First-principles data

formula & symmetry & system & theory & remark & result \\
\hline
the reaction Rh(EtCp)(chd)* → Rh(cyclo[C(CHCH3)CHCHCHCH])(chd)* + H* on Rh(211) precovered with 7.9 NH per nm² & - & 1.78 nm² cell, chd: 1,3-cyclohexadiene & harmonic transition-state theory on r²SCAN+rVV10//rev-vdW-DF2 & the same calculation in rev-vdW-DF2 missed its lab check on clean surfaces' barriers; the slab's lower magnetic state isn't used; may be too fast, as any rise to the separated fragments isn't counted & log10 of the forward rate constant in s⁻¹ (200 °C) -3.7; log10 of the forward rate constant in s⁻¹ (300 °C) -0.9; log10 of the forward rate constant in s⁻¹ (400 °C) 1.1; log10 of the reaction probability per collision from the gas (300 °C, if the layer doesn't block it) -6.9 \\
gaseous P(NEt2)2(OH) & - & name: bis(diethylamino)(hydroxy)phosphine & PBE0-D3(BJ)//ωB97X-D3(BJ) & not checked against measurements & vertical ionization energy 7.11 eV; adiabatic ionization energy 6.79 eV \\
SiHCl3 adsorbed on Si-terminated tetragonal MoSi2(112) precovered with 3.6 (Cp) per nm² & - & 1.65 nm² cell & rev-vdW-DF2 & the search may have missed a lower arrangement of the layer & longest Cl-Si bond length within the adsorbate 2.05 Å; Si-H bond length within the adsorbate 1.48 Å \\
bare Ir(111) & - & surface Ir atom (bonded to 9 Ir, and to P of the adsorbate; 0.2 Å above the adsorbate-free surface's top heavy atom) beside intact adsorbed PCl3, coverage 0.98 per nm² & r²SCAN on r²SCAN+rVV10 geometries & at best metastable, as a reacted form is lower & Bader charge of Ir (ground state) -0.18 e; Bader charge of Ir (with the core hole, counting its charge) -0.32 e \\
a free-standing (110) film of 12 cation layers cut from anatase (I41/amd) TiO2 & - & with 3 H2O taken up on each face per 25 Å² cell & LDA on r²SCAN+rVV10 geometries & not checked against measurements; these methods wrongly put other TiO2 phases below rutile & energy relative to the bulk rutile (P42/mnm) phase and free H2O at 0 K -368.8 meV per cation; energy of the crystal that it was cut from relative to the bulk rutile (P42/mnm) phase -35.8 meV per cation \\
the reaction Al(C2H5)Cl* → Al(C2H5)* + Cl* on Al/Cu-terminated θ-CuAl2(101) & - & - & RPBE//rev-vdW-DF2 & the surface itself rearranges & activation barrier from the adsorbed reactant 0.25 eV \\
Sb in place of one Si atom in the top plane of the Ni/Si-terminated NiSi(010) surface & - & axes b < a < c & rev-vdW-DF2 & this method missed its lab check on pure metals & substitution energy (Sb taken from gaseous SbH3 minus 3/2 H2, Si returned to solid Si) -2.06 eV; segregation energy (from the like site 5.0 Å deep, negative if this site is favored) -2.13 eV \\
beta-gallia & - & complex formed by Hf on the Ga site and Ca on the Ga site, charge 0, on the Ga site with 6 O at 1.94 to 2.07 Å & r²SCAN & such values missed their lab check, which had only other elements & initial-state Ga 2p binding-energy shift from the perfect crystal (one atom 4.1 Å from the defect's centre) -0.14 eV; initial-state Ga 2p binding-energy shift from the perfect crystal (one atom 4.2 Å from the defect's centre) 0.12 eV; initial-state Ga 2p binding-energy shift from the perfect crystal (one atom 4.6 Å from the defect's centre) -0.24 eV; initial-state Ga 2p binding-energy shift from the perfect crystal (one atom 4.7 Å from the defect's centre) 0.16 eV \\
otherwise uncovered (10$\bar{1}$0) surface of InN & - & reaction GeH4(g) + NH2* → NH(GeH3)* + H2(g) (exchange with a surface group; the two bonds swap partners) at a surface In atom, a neighbouring N bears H, 1.61 nm² cell & transition-state theory on rev-vdW-DF2//r²SCAN+rVV10 & not checked against measurements; the surface rearranged as it relaxed & log10 of the rate of crossing the barrier in s⁻¹ (from the gas at 1 Torr, per free site, 400 °C) 0.6; log10 of the rate of crossing the barrier in s⁻¹ (from the gas at 1 Torr, per free site, 550 °C) 1.0; log10 of the rate of crossing the barrier in s⁻¹ (from the gas at 1 Torr, per free site, 700 °C) 1.4; log10 of the rate constant of crossing the barrier in s⁻¹ (from an intermediate, 400 °C) 5.9; log10 of the rate constant of crossing the barrier in s⁻¹ (from an intermediate, 550 °C) 7.2; log10 of the rate constant of crossing the barrier in s⁻¹ (from an intermediate, 700 °C) 8.1 \\
ZrSi$_2$ (zirconium disilicide) & Cmcm, no. 63 & isolated 3.22 nm thick (010) slab, 21 atomic layers, both faces Si-terminated and cut 2.14 Å above the next Zr layer & PBEsol on rescaled r²SCAN geometries & - & density of states at the Fermi level 0.358 states/(eV atom) \\
In$_3$AlAs$_4$ & P$\bar{4}$3m, no. 215 & Pt on the In site, an ordered alloy, in the growth that favours it most, with chemical potentials relative to the elements of -1.24 eV for Pt and -0.45 eV for In & r²SCAN+rVV10 with HSE06 band edges & not checked against measurements & formation energy with Fermi level at valence band top (charge +2) 2.37 eV; formation energy with Fermi level at valence band top (charge +1) 2.39 eV; formation energy with Fermi level at valence band top (charge 0) 2.67 eV; formation energy with Fermi level at valence band top (charge -1) 3.37 eV; formation energy with Fermi level at valence band top (charge -2) 4.71 eV; formation energy with Fermi level in mid gap 2.67 eV \\
In-Ga-Zn oxide (amorphous, 1:4:1 metal atomic ratio) & - & O atom (bonded to 3 Ga and 1 Zn; 2.42 Å from the defect) at interstitial H (charge -1; as H on metal; nearest metals Ga at 1.6 Å, Ga at 1.6 Å, Ga at 2.5 Å, Ga at 3.1 Å and Ga at 3.3 Å) & HSE06 on r²SCAN geometries & such values missed their lab check; a learned potential made the glass; usually not the lowest form at this charge; includes a lasting rearrangement of the glass; the sign means little, as η is near 1 & quadrupole coupling C_Q of ¹⁷O -2.36 MHz \\
the gas-phase dissociation PtF(acac)⁻ → PtF⁻ + acac & - & acac: acetylacetonato & ωB97M-V//ωB97X-D3(BJ) & not checked against measurements & dissociation energy at 0 K 3.44 eV \\
bare (111)-oriented copper surface & - & C atom (bonded to 3 H and N; one of 8 alike) of intact adsorbed Ge(NMe2)4, coverage 1.14 per nm² & r²SCAN+rVV10 & - & shortest bond length C-H 1.09 Å; longest bond length C-H 1.10 Å; bond length C-N 1.47 Å; height above the adsorbate-free surface's top heavy atom 2.9 Å \\
reaction AlH(CH3)2* → Al(CH3)2* + H* on Al/Sc-terminated Al3Sc(111) precovered with 2.5 (MeCp) per nm² & - & 2.03 nm² cell & RPBE//rev-vdW-DF2 & this method puts whole depositions too far uphill; the surface itself rearranges; the layer rearranges into a higher form than its reference, and a lower one may exist; may include a further rebuilding of the surface & reaction energy (each species adsorbed separately) -0.17 eV \\
bare Ge(100), with buckled dimers (p(2×2)) & - & surface Ge atom (bonded to 3 Ge, and to Si of the adsorbate; 0.4 Å below the adsorbate-free surface's top heavy atom) beside the adsorbed product of the step SiH3(NiPr2) → SiH3* + NiPr2*, coverage 0.78 per nm² & r²SCAN on r²SCAN+rVV10 geometries & the product may have lower forms & Bader charge of Ge (ground state) -0.17 e; Bader charge of Ge (with the core hole, counting its charge) -0.66 e \\